DFT results

Task: estimate the r²SCAN+U result for Cs2AgNpI6 in P-3m1.
Answer: total magnetic moment per atom 0.40 μB per atom

Task: estimate the r2SCAN result for MgPt3Ga3 in R-3.
Answer: DOS at the Fermi level 0.26 per eV per atom

Task: estimate the r²SCAN+U result for GaCrVO6 in P42nm.
Answer: E_form -2.11 eV per atom

Task: estimate the r2SCAN result for Zr2Au6Al in C2/m.
Answer: incompressibility 152 GPa

Q: What does r²SCAN+rVV10 give for BaCaMnSe3 in Cmcm?
A: The electron density-of-states effective mass is 0.60 m0, the conduction band effective density of states Nc at 300 K is 1.2e+19 cm^-3, the splitting between the lowest CB and the next like-spin CB is 0.39 eV, the mh is 3.1 m0, the hole DOS mass mdh is 6.5 m0 and the Nv at 300 K is 4.2e+20 cm^-3.

Task: estimate the r2SCAN result for Ba5Pd2Bi in I4/mcm.
Answer: shear modulus G 9.5 GPa, elastic modulus (E) 25.1 GPa, Poisson's ratio 0.33, density ρ 6.02 g cm⁻³, bulk modulus of elasticity 23.8 GPa and universal elastic anisotropy index 0.10

Task: estimate the r2SCAN result for Sc2Ni6Al in P-3m1.
Answer: reflectance at 450 nm 58 %, reflectance at 550 nm 59 %, reflectance at 633 nm 62 % and reflectance at 650 nm 63 %

Q: What does r2SCAN give for Sr3Ni3Ga4 in R3m?
A: The DOS at the Fermi level is 0.25 per eV per atom.